DFT results

formula, space group, system, theory, calculated band gap [eV], experiment
RhPtPd2Ga2, Pmc21, "(110) surface, 10.8 Å film", r²SCAN+SOC, 0.00, -
Y2InN, Cmcm, "(110) surface, 10.3 Å film", r²SCAN+SOC, 0.00, -
ordered Cs0.4Li0.6Br(0 1 0) surface, C2/m, 4.3 Å film, HISS+SOC, 6.01, -
Nb2Pt, C2/m, -, optPBE-vdW, 0.00, "Nb2Pt (P42/mnm): band gap 0 eV (a metal, no gap)"
WN, I4_1md, -, HISS, 0.00, -
RhAgRb2Cl6(1 1 0) surface, Fm-3m, 14.0 Å film, HSE12s, 2.32, -
GaAl2B2As5, R3m, "(11-20) surface, 3.8 Å film", rev-vdW-DF2, 1.16, -
Fe2P2O7(0 1 0) surface, C2/m, 4.0 Å film, GW (G₀W₀@r²SCAN), 3.92, -